Crystal & Space group & System & Method & Result \\
\hline
orthorhombic nickel monogermanide & Pnma & +1% biaxial strain in the (001) plane & DFT (r2SCAN) & first-shell Ni bond distance (max.) 2.800 angstrom; perpendicular strain ε$_{⊥}$ along the (001) normal -1.014 % \\
Fe4Co2PtNi3 & Amm2 & at 9 GPa & DFT (r2SCAN) & first-shell Ni bond distance (max.) 2.579 angstrom; ΔV/V$_{0}$ -4.319 % \\